| Compound | Symmetry | Method | Volume per atom [Å³/atom] |
|---|---|---|---|
| ilmenite-type IrMgO3 | - | DFT-r2SCAN | 10.6 |
| GaAl3N4 | R3m | DFT-r2SCAN | 10.7 |
| CaPbZr2O6 | Pmc21 | DFT-r2SCAN | 13.6 |
| Zr2OsIrSb2 | P-4m2 | DFT-r2SCAN | 21.2 |
| hexagonal BeHfSi | P63/mmc, no. 194 | DFT-r2SCAN | 14.0 |
| monoclinic Ga5TlTe8 | P2, no. 3 | r²SCAN+rVV10 | 32.8 |
| Tl2TiO3 | Pnma | r²SCAN+U | 19.4 |
| tetragonal Cd4AgO4 | I4/m, no. 87 | DFT-PBEsol | 14.3 |
| Mg5Zn3Se16 | R-3 | r²SCAN+rVV10 | 21.6 |
| triclinic SnKCs3O4 | P-1, no. 2 | DFT-r2SCAN | 25.3 |
| Zn2BiSb3 | P41 | DFT-r2SCAN | 32.2 |
| tetragonal CrMn2O6 | P42/mnm, no. 136 | r²SCAN+U | 9.3 |
| tetragonal Ca4N2F | P4/mmm, no. 123 | DFT-r2SCAN | 17.5 |
| CdGa6As4Se4 | P-42m | r²SCAN+rVV10 | 23.9 |
| monoclinic TiHf2Sc2MgN6 | C2/m, no. 12 | DFT-r2SCAN | 11.0 |
| tetragonal AlAuZn2Te4 | I-42m, no. 121 | r²SCAN+rVV10 | 28.8 |